Within r2SCAN+D4, Ca3Zn2Cd2 [Immm] (remark: doubtful: it includes the strain energy of another functional's geometry) is found to have a mixing energy relative to Ca3Zn4 and Ca3Cd4 in the Immm structure of -1.371 meV per atom.